Calculated properties

According to DD-RSH-CAM, Cl replacing S in 2H-WS₂ (P6₃/mmc) (remark: a charge may not be stable; this method missed its lab check) has a minimum stable charge state of -1 e.
At the B3LYP-D4/C-PCM level, the intermediate in the aqueous cleavage of the Si-C bond of Si(OH)2F-CH2SiH3 (a cluster model of SiC or SiCO) by HF2⁻ (3 further explicit waters, etchant at 1 mol/L, associative path; at this point: adduct) shows an interatomic distance r(Si-C) for the bond to the departing group of 1.870 Å.
According to r2SCAN meta-GGA, wurtzite AlN with 8.33% Gd on the cation sublattice ((0001)-oriented film at -1% biaxial strain, single Al₄₄Gd₄N₄₈ special quasirandom structure) (remark: not checked against measurements) has a lattice parameter a of 3.141 Å and a c of 5.076 Å.
According to PBE0-D3(BJ)//ωB97X-D3(BJ), the gas-phase dissociation c-C4H7F → C4H6F (SMILES F[C]1CCC1) + H (parent molecule: fluorocyclobutane) (remark: not checked against measurements) has a BDE at 0 K of 4.02 eV.